{"formula": "SrTiNb2O8", "sg": "C2/m", "xc": "SevenNet-0 (machine-learned potential)", "formation enthalpy [eV/atom]": -2.80}